DFT results

SnGeSe2 (space group Pmn21, orthorhombic) / GW (G0W0@PBE) / theoretical energy gap: 0.7 eV